Computed values

When ZrTi3Co2Ge2 in Pm is calculated with PET-OMat-S (machine-learned potential) (remark: doubtful: the cell and its end members may not have kept one structure), the E_mix (ref. Zr2CoGe and Ti2CoGe, both Pmc21) is -2.142 meV atom⁻¹. We ran MS-B86bl on ZrTiCoGe in #26 (remark: doubtful: it includes the strain energy of another functional's geometry) and found that its E_mix (ref. Zr2CoGe and Ti2CoGe, both Pmc21) is 23.08 meV atom⁻¹.